Task: estimate the r2SCAN result for α-K$_{3}$NiO$_{2}$.
Answer: C$_{11}$ 54.6 GPa, C$_{12}$ 29.7 GPa, C$_{13}$ 14.5 GPa, C$_{33}$ 31.5 GPa, C$_{44}$ 9.6 GPa and C$_{66}$ 25.7 GPa

Q: What does r2SCAN give for Sr$_{2}$RhPdH$_{6}$ (I4/mmm)?
A: The average Bader volume per Sr atom is 17.2 Å3, the average Bader volume per Rh atom is 18.3 Å3, the average Bader volume per Pd atom is 20.6 Å3 and the average Bader volume per H atom is 6.2 Å3.

Q: What does r2SCAN give for Bi$_{3}$O$_{5}$ (P-1)?
A: The C$_{44}$ is 32.7 GPa, the C$_{55}$ is 42.6 GPa, the C$_{66}$ is 21.9 GPa, the C$_{14}$ is -2.4 GPa, the C$_{15}$ is 9.9 GPa and the C$_{16}$ is 8.9 GPa.

Task: estimate the r2SCAN+U shifted to the HSE06 gap result for Sr$_{3}$LuFeO$_{6}$ (R-3c).
Answer: refractive index at 589 nm (E ⊥ c) 1.98 and index of refraction for c-polarized light (589 nm) 2.08

Q: What does r2SCAN give for Np$_{3}$ZrP$_{4}$ (Cmmm)?
A: The Np 6d PDOS per atom integrated over occupied states is 2.4, the Np 5f PDOS per atom integrated over occupied states is 4.1, the barycentre of the filled part of the Np 5f band referenced to the Fermi energy is -0.99 eV, the Zr 4d PDOS per atom integrated over occupied states is 2.8, the barycentre of the filled part of the Zr 4d band referenced to the Fermi energy is -2.83 eV and the P 3p PDOS per atom integrated over occupied states is 3.6.

Q: What does r2SCAN give for YCo$_{2}$Al$_{3}$ (P6/mmm)?
A: The Y 4d PDOS per atom integrated over occupied states is 2.1, the barycentre of the filled part of the Y 4d band referenced to the Fermi energy is -2.43 eV, the Co 3d PDOS per atom integrated over occupied states is 8.0, the barycentre of the filled part of the Co 3d band referenced to the Fermi energy is -1.71 eV, the Al 3p PDOS per atom integrated over occupied states is 2.4 and the barycentre of the filled part of the Al 3p band referenced to the Fermi energy is -3.32 eV.

Q: What does r2SCAN give for Ca5Bi (Cmmm)?
A: The worst-axis resistivity scaling figure of merit ρ$_{0}$ × λ is 41.6 ×10⁻¹⁶ Ω m².

Task: estimate the r2SCAN result for CePaN$_{2}$ (R-3m).
Answer: R at λ = 450 nm 24 %, R at λ = 550 nm 27 %, R at λ = 633 nm 38 % and R at λ = 650 nm 42 %

Q: What does r2SCAN give for Pd$_{5}$In$_{2}$Sb (I4/mmm)?
A: The volume is 17 Å³ per atom.

Task: estimate the r2SCAN+U result for MgFe$_{2}$SbO$_{6}$ (P1).
Answer: O 2p PDOS per atom integrated over occupied states 5.2 and O 2p-band center vs. VBM (occupied states) -4.38 eV

Q: What does r2SCAN give for Cu$_{2}$Au$_{8}$Al$_{3}$ (Cmmm)?
A: The DOS at E$_{F}$ is 0.30 per eV per atom.

Q: What does r2SCAN give for KIn$_{3}$S$_{5}$ (C2/m)?
A: The enthalpy of formation is -0.9 eV per atom.

Q: What does r2SCAN give for TiPd$_{8}$Zn$_{2}$ (Immm)?
A: The plasma frequency ω$_{p}$ is 3.76 eV, the square root of the mean-square Fermi velocity is 4.88 ×10⁵ m/s, the product of resistivity and mean free path is 18.4 ×10⁻¹⁶ Ω m², the smallest intraband plasma frequency is 3.29 eV, the largest principal plasma frequency is 4.28 eV and the product of bulk resistivity and mean free path (ρ$_{0λ}$) along the optimal axis is 14.9 ×10⁻¹⁶ Ω m².

Q: What does r2SCAN give for TiCo$_{5}$Ga$_{4}$ (P4/mmm)?
A: The Ga 4p PDOS per atom integrated over occupied states is 2.4 and the barycentre of the filled part of the Ga 4p band referenced to the Fermi energy is -4.53 eV.

Q: What does r2SCAN give for SrAuAl (P2$_{1}$3)?
A: The rigidity modulus is 17.3 GPa, the elastic modulus is 47.0 GPa, the Poisson's ratio σ is 0.36, the calculated density is 6.50 g/cc, the bulk modulus under hydrostatic loading is 55.2 GPa and the universal anisotropic index is 0.61.

Task: estimate the r2SCAN+rVV10 result for Ag$_{2}$SnBi (Pbcm).
Answer: ε$_{2}$ at 0.5 eV excluding the intraband (Drude) term 142, ε$_{2}$ at 0.75 eV excluding the intraband (Drude) term 86, ε$_{2}$ at 1 eV excluding the intraband (Drude) term 53, ε$_{2}$ at 1.25 eV excluding the intraband (Drude) term 36, ε$_{2}$ at 1.5 eV excluding the intraband (Drude) term 27 and ε$_{2}$ at 2 eV excluding the intraband (Drude) term 16

Task: estimate the r2SCAN result for Cr5Rh6As (Immm).
Answer: Cr 3d PDOS per atom integrated over occupied states 4.9, barycentre of the filled part of the Cr 3d band referenced to the Fermi energy -2.03 eV, Rh 4d PDOS per atom integrated over occupied states 8.3, barycentre of the filled part of the Rh 4d band referenced to the Fermi energy -2.93 eV, As 4s PDOS per atom integrated over occupied states 1.6 and barycentre of the filled part of the As 4s band referenced to the Fermi energy -12.31 eV

Task: estimate the r2SCAN result for LiSrN (P42/mmc).
Answer: K/G 1.98, v$_{l}$ 5.40 km s⁻¹, v$_{t}$ 2.97 km s⁻¹, mean sound velocity v$_{m}$ 3.31 km s⁻¹, T$_{Debye}$ 376 K and minimal lattice thermal conductivity (k$_{min}$) 0.92 W m-1 K-1

Task: estimate the r2SCAN result for Ca2Ir3PtGa4 (P-4m2).
Answer: R at λ = 450 nm 56 %, R at λ = 550 nm 60 %, R at λ = 633 nm 60 % and R at λ = 650 nm 61 %

Q: What does r2SCAN give for Cr$_{3}$Pd$_{12}$Ga (P4/mmm)?
A: The volume is 15 Å³ per atom.

Task: estimate the r2SCAN result for Sc4Cu3Ga (R-3m).
Answer: average Bader volume per Sc atom 11.7 Å3, average Bader volume per Cu atom 22.4 Å3 and average Bader volume per Ga atom 25.2 Å3

Q: What does r2SCAN+rVV10 give for Ag$_{3}$Bi$_{3}$InSe$_{8}$ (R-3m)?
A: The average net Bader charge per Ag atom is 0.41 e, the average net Bader charge per Bi atom is 1.10 e, the average net Bader charge per In atom is 1.22 e and the average net Bader charge per Se atom is -0.72 e.

Task: estimate the r2SCAN result for RhPt$_{2}$Bi$_{4}$ (C2/m).
Answer: Rh 4d PDOS per atom integrated over occupied states 8.5, barycentre of the filled part of the Rh 4d band referenced to the Fermi energy -2.43 eV, Pt 5d PDOS per atom integrated over occupied states 9.0, barycentre of the filled part of the Pt 5d band referenced to the Fermi energy -3.49 eV, Bi 6s PDOS per atom integrated over occupied states 1.8 and barycentre of the filled part of the Bi 6s band referenced to the Fermi energy -11.21 eV

Task: estimate the r2SCAN result for LaInGe (P3m1).
Answer: In 5p PDOS per atom integrated over occupied states 2.0, barycentre of the filled part of the In 5p band referenced to the Fermi energy -3.08 eV, Ge 4s PDOS per atom integrated over occupied states 1.3, barycentre of the filled part of the Ge 4s band referenced to the Fermi energy -8.91 eV, Ge 4p PDOS per atom integrated over occupied states 2.8 and barycentre of the filled part of the Ge 4p band referenced to the Fermi energy -2.97 eV